| compound | space group | system | functional | result |
|---|---|---|---|---|
| Al4Cu3La2Ge | #115 | - | r²SCAN | calculated density 5.687 g/cm3; mean NN distance 2.639 Å; a-axis length 4.304 Å; lattice constant c 10.23 Å; average Cu-site bond length (first coordination sphere) 2.513 Å |
| C20H16Cl4Cu4P4 | #2 | - | r2SCAN+D3(BJ) | calculated density 2.183 g/cm3; mean NN distance 1.342 Å; a-axis length 7.452 Å; b lattice parameter 9.515 Å; lattice constant c 9.659 Å; mean P-site bond distance (CN = 2) 1.728 Å |
| PtAgCu2 | P2/m | - | GGA-PBEsol | calculated density 12.93 g/cm3; mean NN distance 2.640 Å; a-axis length 4.500 Å; b lattice parameter 2.762 Å; lattice constant c 4.732 Å; conventional unit-cell parameter β 110.1 deg |
| CdLiRb2F6 | #225 | (001)-plane biaxial strain: +0.5% | r²SCAN | calculated density 4.515 g/cm3; mean NN distance 2.242 Å; shortest Rb–neighbor distance in the first coordination shell 2.969 Å; maximum first-shell Rb–neighbour separation r_max 2.984 Å; out-of-plane strain ε⊥ for the (001) orientation -0.485 % |
| Li2InBS4 | I-4 | - | HSE | calculated density 2.978 g/cm3; mean NN distance 2.128 Å; a-axis length 5.509 Å; lattice constant c 9.840 Å; mean Li-site bond distance (CN = 4) 2.445 Å |
| BiHgBaCs | #216 | - | HSE | calculated density 6.711 g/cm3; mean NN distance 3.794 Å; a-axis length 8.762 Å; mean Cs-site bond distance (CN = 8) 3.794 Å |
| Cu4AgPt3 | #10 | - | GGA-PBEsol | calculated density 14.56 g/cm3; mean NN distance 2.595 Å; a-axis length 5.409 Å; b lattice parameter 2.724 Å; lattice constant c 7.331 Å; conventional unit-cell parameter β 90.46 deg |
| Be3Hg2S4Se | #119 | - | GGA-PBEsol | calculated density 5.652 g/cm3; mean NN distance 2.222 Å; a-axis length 3.673 Å; lattice constant c 27.67 Å; mean Be-site bond distance (CN = 4) 2.169 Å |